Calculated properties

crystal, case, functional, remark, result
reaction AlH3(N(CH3)3)* → AlH3* + N(CH3)3* on Al-terminated γ-TiAl(110) precovered with 3.7 N(CH3)2 per nm², 1.37 nm² cell, rev-vdW-DF2, "this method missed its lab check on clean surfaces' barriers; the layer rearranges into a higher form than its reference, and a lower one may exist; an adsorbed state may be short-lived; the barrier may be far too high, as the path may not begin at the reactant's lowest pose; the barrier may be far too high, as the top wasn't joined to the reactant; no saddle, as the path falls straight to the products", "barrier along the proposed path, relative to the adsorbed reactant 0.56 eV"
"Ir(111), with a quarter layer of O in fcc hollows (2×2)", "Nb atom (in Cl4Nb; bonded to 4 Cl, and to O and 2 Ir of the surface) of reacted NbCl5 (split into Cl4Nb (on Ir and O) and Cl (on Ir)), coverage 0.98 per nm²", PBEsol ΔSCF on r2SCAN+rVV10 geometries, not checked against measurements; other products may be lower; less sure for a transition metal in a compound, shift in Nb 3d5/2 core ionisation energy (binding energy plus adsorbate-free surface work function) relative to niobium attached to 5 Cl in NbCl5 gas -3.72 eV
"hydroxylated monoclinic ZrO2(-111), with 4.5 bridging OH per nm²", "surface O atom (bonded to Zr, and to Zr of the adsorbate; 0.3 Å above the adsorbate-free surface's top heavy atom) beside the adsorbed product of the step O-H* + (O)2Zr(C5H5)(NMe2)* → (O)3Zr(C5H5)* + HNMe2 (earlier: ZrCp(NMe2)3 binds at O-H and loses NMe2 as HNMe2, then the grafted group loses NMe2 as HNMe2 to another O-H), coverage 0.75 per nm²", r2SCAN+rVV10, the product may have lower forms, O–Zr bond length 2.07 angstrom; surface–adsorbate O–Zr bond length 1.90 angstrom
clean (10-10) AlN, "reaction CBr4(g) → CBr3* + Br* (dissociative adsorption; CBr3 goes to the Al atom and Br to the N atom) at two bonded surface atoms (bare Al and bare N), 1.23 nm² cell", HSE06-D3(BJ)//r2SCAN+rVV10, "a much lower form of the product may exist; its k-points omit Γ, so the gap may be too wide", "calculated energy gap of the reacted thin slab including surface states once any gaseous product has left 2.86 eV; slab HOMO energy vs. vacuum after reaction (any gas-phase product removed) -6.02 eV; lowest unoccupied energy level of the product slab with respect to vacuum, without any gaseous by-product -3.17 eV"
conversion of Si2H6* and I* to SiH3SiH2* and HI* on the Si-terminated (210) facet of HfSi (unit cell with b < c < a), -, r2SCAN+rVV10//rev-vdW-DF2, "the same calculation in rev-vdW-DF2 missed its lab check; an adsorbate has partly split; the barrier may be too low, as DFT didn't follow the whole path; the barrier may be far too high, as the path may not begin at the reactant's lowest pose", Ea relative to separately adsorbed reactants 1.95 eV
"Si dangling bond with mixed back-bonding (two C, one N) near nitrided-SiO2-covered 4H-SiC(11-20)", "0.6 Å into the 4H-SiC from interface 1, total charge 0, reaction: Si• + H2O → Si-OH + H", r2SCAN meta-GGA, one path at one site in one model; the bonds that change differ from those named; not checked against measurements, "energy at the top of the minimum-energy path relative to the unreacted neutral dangling bond and isolated H2O 0.60 eV; FS energy referenced to the separated reactants, neutral dangling bond and gas-phase H2O -0.28 eV"
magnesium cluster (n = 6) on a bare TiC(100) substrate, "lowest form found, unreacted with the surface", RPBE, "the same calculation in r2SCAN+rVV10 missed its lab check; a larger cell may hold a lower, longer shape", "−E_form per atom of the adsorbed cluster, relative to isolated adatoms (positive = stable) 0.65 eV; E_(N−1) + E1 − EN (adsorbed clusters and isolated adatom) 1.03 eV; energy per atom relative to the bulk metal 0.22 eV; binding energy per atom relative to free atoms (positive = bound) 1.12 eV; splitting energy into 4-atom + 2-atom adsorbed clusters 0.96 eV; splitting energy into 3-atom + 3-atom adsorbed clusters 1.10 eV"
the reaction HCOOH* → CHOH* + O* on Ru(0001) precovered with 3.1 Me-amd per nm², "1.59 nm² cell, Me-amd: N,N'-dimethylacetamidinate", harmonic transition-state theory on r2SCAN+rVV10//rev-vdW-DF2, the same calculation in rev-vdW-DF2 missed its lab check on clean surfaces' barriers, "log10 of the rate constant of the forward reaction in s⁻¹ at 200 °C 3.5; log10 of the rate constant of the forward reaction in s⁻¹ at 300 °C 4.9; log10 of the rate constant of the forward reaction in s⁻¹ at 400 °C 6.0; common logarithm of the reaction probability per surface collision from the gas phase at 300 °C, layer blocking not included -6.4"
amorphous oxide with a metal composition of In:Ga:Zn = 2:1:3, "24 In atoms, defect-free, quenched sample 5", r2SCAN meta-GGA, "such values missed their lab check, which had only other elements; a learned potential made the glass", average absolute nuclear quadrupole coupling constant C_Q of ¹¹⁵In across all sites 187 MHz; mean absolute ¹¹⁵In C_Q of the 10 InO5 sites 209 MHz; mean absolute ¹¹⁵In C_Q of the 12 InO6 sites 160 MHz
"HfO2 (monoclinic, (010) orientation) between TiN(001) electrode layers", "O atom (bonded to 1 Si at 1.68 Å, 2 Hf at 2.18 to 2.26 Å and 1 Ti at 2.34 Å; bonded to the added Si; 2.3 Å into the monoclinic HfO2(010) from the electrode's outer plane) at Si on Hf's site (3.1 Å into the monoclinic HfO2(010) from the electrode's outer plane) in a stack", LAK ΔSCF on r2SCAN geometries, "atoms' shifts narrowly missed their lab check; one small model of the interface; the stack has a lower, rebuilt form; includes a wider rearrangement of the stack; the shift's zero is unsure by a few tenths of an eV", O 1s core-level shift relative to the mean binding energy 3 to 5.5 Å from the metal in defect-free monoclinic HfO2(010) 1.53 eV
zircon (ZrSiO4), "interstitial hafnium diffusion, path: the lowest for long-range travel along one line, charge +4", HSE06 hybrid DFT, not checked against measurements, "lowest eigenvalue of the saddle-point elastic dipole tensor relative to the orientation-averaged ground state (positive for lattice expansion) -21.4 eV; intermediate principal value of the saddle-point elastic dipole tensor relative to the orientation-averaged ground state (positive = expansive) 7.6 eV; max. principal value of the migration dipole tensor, transition state minus orientational average of the ground state (> 0 for expansion) 14.1 eV"
a free-standing (011) film of 8 cation layers cut from polar orthorhombic (Pca21) HfO2, "polar axis c, with 4 H2O taken up on each face per 37 Å² cell", r2SCAN on r2SCAN+rVV10 geometries, the same calculation in r2SCAN+rVV10 missed its lab check; includes the effect of the field from its faces' net charge; the bare film is only metastable, ΔE per adsorbed H2O with respect to the clean film (negative when adsorption is favored) -1.279 eV
Ga1 P1, "Cu(Ga) center, charge -1, spin 1/2, about C1 symmetry, nucleus: Cu with 4 P at 2.29 to 2.30 Å, part of the defect and with the most spin", r2SCAN on HSE06 geometries, "transition-metal guests' couplings missed their lab check; the orbital term is left out, and may be large", ⁶³Cu anisotropic hyperfine constant b (A∥ = a + 2b) -77.1 MHz
the reaction MoF3* → MoF2* + F* on Si-terminated hexagonal MoSi2(10-11), -, r2SCAN+rVV10//rev-vdW-DF2, the same calculation in rev-vdW-DF2 missed its lab check; the surface itself rearranges; a bond is so stretched that an adsorbate may be little more than its pieces; the saddle has no imaginary mode on a rigid slab; the path may not begin at the reactant's pose, Ea from the adsorbed reactant 0.24 eV
amorphous In-Zn oxide (In:Zn = 1:3), "In atom (with a share of the trapped electrons; neighbours O at 2.14, 2.18, 2.26 and 2.41 Å; nearest metal In at 2.93 Å; 2.09 Å from the defect) at an O vacancy (charge 0; the missing O was bonded to 2 In and 1 Zn; nearest metals In at 2.0 Å, In at 2.1 Å, Zn at 2.6 Å, Zn at 2.8 Å and Zn at 3.4 Å)", LAK ΔSCF on r2SCAN geometries, not checked against measurements; a learned potential made the glass; it may ionize in a larger cell, In 3d core-level binding energy shift relative to the In average in the defect-free film -0.52 eV
O1 Zn1, "Pd(Zn) center, charge -1, spin 1/2, about Cs symmetry, nucleus: O with 4 Zn at 1.98 to 1.99 Å, 3.09 Å from the atom with the most spin", DD-PBE0 on HSE06 geometries, -, "a_iso(¹⁷O) -22.2 MHz; axial component of the ¹⁷O hyperfine tensor, (A∥ − A_iso)/2 -3.25 MHz; ¹⁷O quadrupole coupling constant 0.53 MHz; N↑ − N↓ in the atom's Voronoi cell 0.023 electrons"
uncovered (111) face of platinum, "N atom (in NH2; bonded to 2 H, and to 2 Pt of the surface) of the adsorbed product of the step NH3 → NH2* + H* (NH3 dissociates at a bond to H), coverage 0.94 per nm²", r2SCAN ΔSCF on r2SCAN+rVV10 geometries, the program warned about the relaxation's electronic state; the product may have lower forms, N 1s core-level binding energy relative to EF (calibrated against one experimental peak) 398.32 eV
a free-standing (100) film of 6 cation layers cut from polar orthorhombic (Pca21) Hf0.5Zr0.5O2, "polar axis c, Hf and Zr in alternate planes, 1×2 cell, bare, doped with 1 Y for Hf and 1 interstitial H per 51 Å² cell, dopants in the middle layers", r2SCAN on r2SCAN+rVV10 geometries, not checked against measurements; the doped film is only metastable; its sign can depend on which middle layer the dopants took, doping-induced change in the work function difference between faces (initially higher vacuum-level face minus initially lower) -0.33 eV
dissociation of adsorbed Hf(NH3)Cl4 into adsorbed Hf(NH3)Cl3 and Cl on the Hf/N-terminated HfN(100) surface, -, RPBE//rev-vdW-DF2, -, Ea from the adsorbed reactant 0.92 eV
amorphous In-Ga-Zn oxide (In:Ga:Zn = 1:1:2), "Zn atom (bonded to 4 O at 1.89 to 2.02 Å), defect-free, quenched sample 8", r2SCAN meta-GGA, such values missed their lab check; a learned potential made the glass, ⁶⁷Zn quadrupole coupling C_Q (eQV_zz/h) 19.2 MHz; asymmetry parameter η of the electric field gradient tensor 0.50
"a single P adatom on bare CoSi2(111), ending in a Si-Co-Si trilayer", -, transition-state theory on RPBE, "the same calculation in r2SCAN+rVV10 missed its lab check on barriers; the prefactor is assumed, and may be tenfold off", per-path rate constant for hopping in the lowest-barrier direction at 25 °C 920000 s⁻¹; per-path rate constant for hopping in the lowest-barrier direction at 100 °C 2.7e+07 s⁻¹; per-path rate constant for hopping in the lowest-barrier direction at 250 °C 1.4e+09 s⁻¹; per-path rate constant for hopping in the lowest-barrier direction at 400 °C 1.3e+10 s⁻¹
amorphous oxide of In and Zn in the atomic ratio 1:2, "Zn atom (bonded to 4 O; 3.78 Å from the defect) at interstitial H (charge -1; as a hydroxyl; nearest metals Zn at 2.5 Å, Zn at 2.6 Å, Zn at 2.6 Å, In at 2.7 Å and In at 2.7 Å)", r2SCAN meta-GGA, "such values missed their lab check; a learned potential made the glass; it may ionize in a larger cell; metals trap two of the electrons, and in HSE06 such forms are almost never as stable as charge +1; includes a lasting rearrangement of the glass", ⁶⁷Zn quadrupole coupling C_Q (eQV_zz/h) -14.3 MHz; asymmetry parameter η of the electric field gradient tensor 0.32
nitrogen on the oxygen site near the interface of a-Al2O3 on a-InGa3Zn2O8, 6.3 Å into the amorphous InGa3Zn2O8 from interface 1, TASK, one site in one model; one charge is only metastable; the glass itself may hold the carrier; includes a wider rearrangement of the stack; an unsure charge correction; its depth differs with its charge; the same calculation in HSE06 missed its lab check, +3/+2 CTL referenced to the VBM of amorphous InGa3Zn2O8 3.00 eV
gaseous LaMe2, name: dimethyllanthanum, G0W0@ωB97X-D3(BJ)//ωB97X-D3(BJ), not checked against measurements, "electron binding energy of occupied level 1, numbered downward from the highest with degenerate levels taken together 5.4 eV; electron binding energy of occupied level 2, numbered downward from the highest with degenerate levels taken together 8.5 eV; electron binding energy of occupied level 3, numbered downward from the highest with degenerate levels taken together 12.9 eV; electron binding energy of occupied level 4, numbered downward from the highest with degenerate levels taken together 20.5 eV; electron binding energy of occupied level 5, numbered downward from the highest with degenerate levels taken together 25.4 eV"